Computed values

formula, symmetry, functional, bulk modulus B0 [GPa]
orthorhombic Pd5Sn, No. 59, PET-OMAD-S (machine-learned potential), 179
Ir3Co2, I4/mmm, PET-OMat-S (machine-learned potential), 249
Ni7SnAl4, P-3m1, SevenNet-l3i5 (machine-learned potential), 157
monoclinic La2Nb2C3, No. 12, PET-OMat-S (machine-learned potential), 111
Au2Ag3, Immm, PET-OMAD-S (machine-learned potential), 131
Mn5P3, I4/mcm, MACE-MPA-0 (machine-learned potential), 131
trigonal Cd2ZnSe2Te, No. 156, Stillinger-Weber (force field), 54
trigonal Mg2Y3Sn, No. 164, DFT (PBEsol), 54